compound	system	functional	mean bond length from Ga to the ligand's carboxyl O [Å]	mean bond length from Ga to hydroxide [Å]	mean bond length from Ga to water [Å]	number of hydrogen bonds donated to the outer waters	number of hydrogen bonds accepted from the outer waters
neutral complex [Ga(C3H2O4)(OH)(H2O)3] in water	octahedral, singlet, ligand bound by 2 carboxyl O; ligand, in any protonation state: malonate	B3LYP-D4/C-PCM with 12 explicit outer waters	1.982	1.910	2.041	6	5
[Ga(C2H3O2)(OH)(H2O)4]+ in water	octahedral, singlet, ligand bound by 1 carboxyl O; ligand, in any protonation state: acetate	B3LYP-D4/C-PCM with 12 explicit outer waters	2.027	1.903	2.031	8	4